| crystal | system | method | remark | electronic free energy relative to AcBbA BcCaB stacking with 3×10¹³ holes per cm² [meV per unit cell] | electronic free energy relative to AcBbA BcCaB stacking with 1×10¹³ holes per cm² [meV per unit cell] | electronic free energy relative to AcBbA BcCaB stacking with 0.3×10¹³ holes per cm² [meV per unit cell] | electronic free energy relative to AcBbA BcCaB stacking with no carriers [meV per unit cell] | electronic free energy relative to AcBbA BcCaB stacking with 0.3×10¹³ electrons per cm² [meV per unit cell] | electronic free energy relative to AcBbA BcCaB stacking with 1×10¹³ electrons per cm² [meV per unit cell] |
|---|---|---|---|---|---|---|---|---|---|
| bilayer of α-In2Se3 (fourfold side down) on α-In2Se3 (fourfold side up) midway between AcBbA BcCaB and AcBbA CaAbC stacking | stacking listed bottom to top, anions in uppercase, symmetric dual-gate doping, electronic temperature 300 K, fixed atomic positions | rev-vdW-DF2 with spin-orbit coupling | not checked against measurements | 20.08 | 20.43 | 20.47 | 20.47 | 20.49 | 20.49 |